hexagonal RbNaO [P$\bar{6}$2m] by r2SCAN+rVV10 -> density 3.88 g/cm³, energy above competing phases 114 meV/atom, cohesive energy 2.76 eV/atom
rhombohedral NaTlO [R$\bar{3}$m] by r2SCAN+rVV10 -> density 7.35 g/cm³, energy above competing phases 56 meV/atom, cohesive energy 3.15 eV/atom
α-LuAlB$_{4}$ by r²SCAN -> density 6.95 g/cm³, energy above competing phases -42 meV/atom, cohesive energy 5.99 eV/atom, states at Fermi level 0.12 per eV per atom
tetragonal Rb$_{2}$Hg$_{3}$PbBi$_{4}$ [P4mm] by r²SCAN -> density 8.45 g/cm³, energy above competing phases 63 meV/atom, cohesive energy 1.66 eV/atom, states at Fermi level 0.41 per eV per atom
orthorhombic InSnCl$_{3}$ [Pnma] by r2SCAN+rVV10 -> density 4.04 g/cm³, energy above competing phases 50 meV/atom, cohesive energy 3.13 eV/atom
tetragonal Sc$_{2}$ZrS$_{4}$ [P4/mmm] by r²SCAN -> density 3.74 g/cm³, energy above competing phases 109 meV/atom, cohesive energy 5.64 eV/atom, states at Fermi level 0.27 per eV per atom
tetragonal LiBi$_{3}$ [P4/mmm] by r2SCAN+rVV10 -> density 9.20 g/cm³, energy above competing phases 43 meV/atom, cohesive energy 2.48 eV/atom, states at Fermi level 0.43 per eV per atom
tetragonal HgZn$_{3}$O$_{4}$ [I$\bar{4}$m2] by r2SCAN+rVV10 -> density 6.93 g/cm³, energy above competing phases 78 meV/atom, cohesive energy 3.43 eV/atom